{"compound": "Sb3AsSe6", "space_group": "P21/m", "system": "atomically thin sheet, 2L", "method": "r2SCAN+D3(BJ)", "IP [eV]": 5.04}
{"compound": "zinc-blende magnesium selenide", "system": "silicon substituting for magnesium (Si_Mg), dopant: Si, 12.5%", "method": "PBEsol", "calculated ε(lowest unoccupied) − ε(highest occupied) [eV]": 0.562}